BiCaLi [Pnma], (100) facet, film thickness 7.7 Å | DFT-PBEsol | CBM depth below vacuum: 3.1 eV
Ag$_{4}$Zn [C2/m] | DFT-r2SCAN | lattice constant a: 4.853 Å | lattice constant b: 14.70 Å | cell parameter along the c axis: 2.912 Å
AlAs$_{3}$BGa [Imm2] | DFT-r2SCAN | formation energy from the elements: -0.2 eV atom⁻¹
YMn2GeSi, (100) film, about 8 Å thick, with Fe for the outermost Mn | AM05 | magnetization M: 0.7 Bohr magnetons per atom
GaGeMg$_{2}$ [P2$_{1}$/m], (010) facet, film thickness 6.0 Å | DFT-r2SCAN | surface formation energy: 0.8 J m⁻²
C$_{2}$CoSc, (100)-oriented film, thickness ≈ 12 Å, Fe substituted for the outermost Co | DFT-PBEsol | nearest-neighbor distance averaged over all atoms: 1.739 Å | separation of the outermost nuclei along the surface normal: 10.05 Å | nearest-neighbor distance between a substituted site and the rest of the film: 1.945 Å
AlCo$_{2}$Cu$_{2}$ [I4/mmm], (001) facet, film thickness 14.2 Å | EAM (force field) | surface formation energy: 1.6 J m⁻²
Ag$_{4}$Au$_{10}$HfZr [Cmmm] | DFT-PBEsol | formation energy from the elements: -0.3 eV atom⁻¹
AlAu$_{5}$Mg [P4/mmm], V$_{\mathrm{Au}}$[0] center (11-fold site), 28-site supercell, all Δμ = 0 relative to the elemental phases | OFR2 (remark: doubtful: it includes the strain energy of another functional's geometry) | formation energy E$_{f}$: 1.0 eV
RhSn$_{2}$ [I4/mcm], Pd$_{\mathrm{Rh}}$ center, 1-in-8 replacement | rev-vdW-DF2 (remark: doubtful: it includes the strain energy of another functional's geometry) | substitutional energy: 0.1 eV
Al$_{2}$In$_{2}$PSb$_{3}$ [Cm], (010) facet, film thickness 6.6 Å | DFT-HSE06 | nearest-neighbor distance averaged over all atoms: 2.559 Å | film thickness (nucleus to nucleus): 5.089 Å | separation of the closest pair of atoms: 2.317 Å
irarsite (IrAsS) [P213] | DFT (LDA) (remark: doubtful: it includes the strain energy of another functional's geometry) | formation energy from the elements: -0.7 eV atom⁻¹
AlHfRh$_{4}$Zn$_{2}$ [P4/mmm], Pt$_{\mathrm{Rh}}$ center, 1-in-16 replacement | DFT-r2SCAN | lattice constant a: 4.291 Å | cell parameter along the c axis: 6.169 Å | avg. dopant–NN distance (14 neighbors): 2.832 Å | volume change per atom: 0.377 %
AgIr$_{2}$Mg$_{3}$ [P4/mmm], (110) facet, film thickness 9.0 Å | DFT-PBEsol | D(E) averaged from about 0.2 eV below to about 0.2 eV above E$_{F}$: 0.542 states/eV per atom
Bi$_{2}$Hf$_{3}$P$_{2}$Ti [P3m1], (11$\bar{2}$0) facet, film thickness 7.5 Å | GAM (remark: doubtful: it includes the strain energy of another functional's geometry) | surface formation energy: 1.2 J m⁻²
Ca2Au2Cu [Immm], (100) surface, 4.2 Å film | DFT-r2SCAN | work function: 3.3 eV
MgZrN2 [I41/amd], (101) surface, 16.0 Å film | r²SCAN+SOC | surface formation energy: 1.6 J m⁻²
Cs3SnPSe7 [P-1], neutral Se vacancy (site 4 of 7), 24-atom cell | DFT-HSE06 | theoretical widest band gap in the vicinity of the Fermi level: 2.190 eV | theoretical energy separation between the highest filled and lowest empty states: 2.190 eV; vs experimental value: undoped Cs3SnPSe7 (triclinic, P-1): band gap = 2.09 eV
PdZn$_{8}$ [I4/mmm] | DFT-r2SCAN | V/N: 14 A^3/atom
MgZr3Pt2PdAl2 [Amm2], (010) surface, 18.6 Å film | MACE-MPA-0 (machine-learned potential) | surface formation energy: 1.8 J m⁻²
Fe$_{3}$Pt [P6$_{3}$/mmc], (0001) facet, film thickness 10.6 Å | DFT-HSE06 | work function: 4.9 eV
HfSe$_{3}$TeZr [P$\bar{3}$m1], V$_{\mathrm{Se}}$[0] center (site 1 of 3), supercell size: 36 atoms | r²SCAN+D3(BJ) | mean outward NN displacement Δr around the defect: 0.356 Å | largest host-atom relaxation distance: 0.379 Å
CdZn3O4 [Pmn21], Cu substituting for Cd, 1 in 4 | DFT-r2SCAN | substitutional energy: 1.8 eV
rock-salt GaTe, (001) facet, film thickness 17.4 Å | DFT-r2SCAN | work function: 4.6 eV
AgCl$_{3}$K [C2/c], V$_{\mathrm{Cl}}$[0] center (2-fold site), 30-site supercell, all Δμ = 0 relative to the elemental phases | vdW-DF (remark: doubtful: it includes the strain energy of another functional's geometry) | formation energy E$_{f}$: 1.3 eV
CoFeMn$_{2}$ [R3m], (11$\bar{2}$0) facet, film thickness 6.1 Å | DFT-PBEsol (remark: doubtful) | nearest-neighbor distance averaged over all atoms: 2.350 Å | film thickness (nucleus to nucleus): 4.982 Å | separation of the closest pair of atoms: 2.323 Å
AlGaP$_{2}$ [R$\bar{3}$m] | DFT-PBEsol | formation energy from the elements: -0.3 eV atom⁻¹
MnRhP [P31m], Cu substituting for Rh, 1 in 9 | DFT-PBEsol | D(E) averaged from about 0.4 eV below to about 0.4 eV above E$_{F}$: 0.473 states/eV per atom | DOS spin polarization near E$_{F}$: -47.26 % | total magnetization of the cell: 26.4 Bohr magnetons | maximum site-projected spin moment: 3.070 Bohr magnetons
Ti4Al3 [P63/m] | DFT-PBEsol | D(E) averaged from about 0.4 eV below to about 0.4 eV above E$_{F}$: 0.758 states/eV per atom | Hill-averaged shear modulus G$_{H}$: 67.41 GPa | Hill Young's modulus E$_{H}$: 170.1 GPa | elastic stiffness c11: 207.8 GPa | elastic stiffness c12: 68.55 GPa | elastic stiffness c13: 78.07 GPa
Ca$_{6}$NSSn$_{2}$ [Fm$\bar{3}$m], Sr$_{\mathrm{Ca}}$ center, 1-in-18 replacement | DFT-PBEsol | D(E) averaged from about 0.4 eV below to about 0.4 eV above E$_{F}$: 0.514 states/eV per atom
AlO$_{2}$Rb [I$\bar{4}$2d], (110) facet, film thickness 15.8 Å | HSE12s | theoretical bandgap: 4.6 eV
ClI$_{2}$Rh, Te$_{\mathrm{I}}$ center in a sheet, 1-in-16 replacement | N12 (remark: doubtful: it includes the strain energy of another functional's geometry) | substitutional energy: 0.5 eV